Computed values

Ge8S3Se4Te in Pm, no. 6 was studied in DD-PBE0+SOC, where its calculated widest gap near the Fermi level equals 1.146 eV and its calculated gap between filled and empty levels equals 1.146 eV. The Mo_Cu× defect (next to 9 Al and 3 W) in W-Mo-Cu-Al compound WMoCu2Al8 in P312, no. 149 (36-atom cell) was studied in DFT-r2SCAN, where its mean outward shift of the defect site's first shell of neighbours equals 0.019 Å and its largest shift of a host atom equals 0.136 Å. The Va_Al× defect in Zr-Au-Al compound ZrAuAl2 in P4/mmm, no. 123 (32-atom cell, from the pure elements) was studied in DFT-r2SCAN, where its formation energy equals 2.0 eV. The Mg_i× defect in Mg-Y compound Mg5Y3 in Cmmm, no. 65 (32-atom cell) was studied in AM05, where its density of states within about 0.4 eV of the Fermi level equals 0.810 states/eV per atom. The Va_Fe× defect (site 2 of 4) in Fe13Si3 (iron silicide) in Pm-3m, no. 221 (32-atom cell) was studied in DFT-PBEsol, where its density of states within about 0.4 eV of the Fermi level equals 0.986 states/eV per atom, its spin polarisation near the Fermi level equals 4.08 %, its net spin moment of the cell equals 46.45 μB and its largest spin moment on one atom equals 2.389 μB. Within DFT-HSE06, GaAl2InAs2Sb2 in Cm, no. 8 is found to have a formation energy of -0.3 eV per atom. Within PBEsol+DMFT, the (0001) facet of Ir-Co-Al compound IrCo2Al4 in R-3m, no. 166 (6.5 Å film) is found to have a largest lasting moment of a d shell in the paramagnet of 0.157 μB, a largest instantaneous moment of a d shell of 1.346 μB and a mass enhancement of the quasiparticles of 1.205. MoWS2Se2 in P2/m, no. 10 was studied in rVV10, where its hole mass (harmonic mean over directions) equals 0.896 m_e, its shear modulus (Hill average) equals 34.32 GPa, its Young's modulus (Hill average) equals 85.01 GPa and its Poisson's ratio (Hill average) equals 0.238. Within DFT-PBEsol, Hf3Zr3GaSb2 (hafnium zirconium gallium antimonide) in P-62m, no. 189 is found to have a density of states within about 0.4 eV of the Fermi level of 0.419 states/eV per atom, a shear modulus (Hill average) of 66.58 GPa, a Young's modulus (Hill average) of 170.0 GPa, an elastic constant C11 of 223.1 GPa, an elastic constant C12 of 88.82 GPa and an elastic constant C13 of 89.66 GPa. Mg2ZnN2 (magnesium zinc nitride) in C2/m, no. 12 was studied in r²SCAN+D3(BJ)-ATM, where its electron effective mass equals 0.22 electron masses. A neutral Al vacancy in Fe2GaAl in Fm-3m (32-atom cell) was studied in HLE17 (remark: doubtful), where its net spin moment of the cell equals 33.44 μB. The Pd_Nb defect in trigonal NbLiO3 (1 in 8) was studied in DFT-PBEsol, where its net spin moment of the cell equals 1 μB and its largest spin moment on one atom equals 0.229 μB. The (11-20) facet of BaVRuO6 (barium vanadium ruthenium oxide) in P312, no. 149 (10.2 Å film) was studied in CHGNet 0.3.0 (machine-learned potential) (remark: not the ground state), where its surface energy equals 0.2 J/m². Within DFT-r2SCAN, CoSeS(001) surface in P213, no. 198 (8.3 Å film) is found to have a mean distance to the nearest neighbour of 2.264 Å, a distance between the film's outermost nuclei of 7.120 Å and a shortest distance between two atoms of 2.207 Å. Within DFT-HSE06, the (110) facet of Sr-Mg-Ag compound Sr2MgAg in P4/mmm, no. 123 (11.1 Å film) (remark: doubtful: it includes the strain energy of another functional's geometry) is found to have a surface energy of 0.4 J/m². A neutral Nb-on-Pt antisite (next to 3 Nb and 9 Pt) in NbPt7 in C2/m (32-atom cell) was studied in OFR2, where its density of states within about 0.4 eV of the Fermi level equals 0.731 states/eV per atom. Experiment gives bulk AlAu2 (phase not stated) a band gap of 0 eV (metallic, no gap). Within DFT-r2SCAN, MoSi2-type AlAu2(100) surface (6.7 Å film) is found to have a calculated band gap of 0.0 eV. Within DFT-HSE06, Sc2AsTe(11-20) surface in R-3m, no. 166 (13.8 Å film) is found to have a density of states within about 0.2 eV of the Fermi level of 0.391 states/eV per atom. The Va_Ge× defect (site 2 of 6) in Ge11Si in P1, no. 1 (36-atom cell, Ge-rich) was studied in DFT (LDA) (remark: doubtful: it includes the strain energy of another functional's geometry), where its formation energy equals 3.1 eV. Within MACE-MPA-0 (machine-learned potential), Fe2SN3 in Pm (remark: doubtful: it relaxed to a cell whose proportions differ from the given one's by over 8%) is found to have a shear modulus (Hill average) of 54.73 GPa, a Young's modulus (Hill average) of 136.8 GPa, a highest zone-centre vibration of the computed cell of 898.8 cm⁻¹, an energy of mixing from FeN2 and FeS2 in the Pnnm structure of 302.2 meV/atom, a Poisson's ratio (Hill average) of 0.250 and a longitudinal speed of sound in a polycrystal of 5.474 km/s. Within r²SCAN+SOC, B2 CuPd is found to have a density of states within about 0.4 eV of the Fermi level of 1.012 states/eV per atom. Rb2CoF6 in Fm-3m was studied in DFT-PBEsol, where its magnetic moment equals 0.1 μB per atom. the Ca-Ni-In compound CaNi2In2 in C2/m, no. 12 was studied in rev-vdW-DF2 (remark: doubtful: it includes the strain energy of another functional's geometry), where its formation energy equals -0.3 eV per atom. The (11-20) surface of Ga3Al2P2Sb3 in R3m (6.2 Å film) was studied in DFT-HSE06 (remark: doubtful: it includes the strain energy of another functional's geometry), where its surface energy equals 0.6 J/m².